Computed values

Mn₃Ru₃BAs₂ (P-62m, hexagonal) by r2SCAN → total magnetic moment per atom 0.00 μB per atom
Tl₂ThCl₆ (I4/mmm, tetragonal) by r2SCAN+rVV10 → total magnetic moment per atom 0.00 μB per atom
Zn₂GaPN₄ (I-4, tetragonal) by r2SCANh → total magnetic moment per atom 0.00 μB per atom
NaPt₂InO₆ (R3, rhombohedral) by r2SCAN+rVV10 → total magnetic moment per atom 0.00 μB per atom
LiMgBN2 (I-4m2) by PBE → total magnetic moment per atom 0.00 μB per atom
KBi₂OF₅ (Cccm, orthorhombic) by PBE → total magnetic moment per atom 0.00 μB per atom
CdPbPo₂ (R-3m, rhombohedral) by r2SCAN+rVV10 → total magnetic moment per atom 0.00 μB per atom
NaAg4P2 (Cmmm) by r2SCAN+rVV10 → total magnetic moment per atom 0.00 μB per atom
CrRu2Be (Fm-3m) by r2SCAN → total magnetic moment per atom 0.00 μB per atom
Ti₅As₆ (P-31m, trigonal) by r2SCAN → total magnetic moment per atom 0.00 μB per atom
ferrosoferric oxide (C2/c, monoclinic) by r2SCAN+U → total magnetic moment per atom 0.86 μB per atom; vs measured: Fe3O4 (inverse spinel, Fd-3m): saturation moment per atom = 0.583 μB
K₂NbO₃(OH) (Cm, monoclinic) by r2SCAN → total magnetic moment per atom 0.00 μB per atom
HfCO₄ (I4₁/amd, tetragonal) by PBE → total magnetic moment per atom 0.00 μB per atom
LuCl₂ (P4₂/mnm, tetragonal) by r2SCAN → total magnetic moment per atom 0.00 μB per atom
LuNbNS (P6₃mc, hexagonal) by PBE → total magnetic moment per atom 0.00 μB per atom
Ca2CuO2Cl (R-3m) by r2SCAN → total magnetic moment per atom 0.00 μB per atom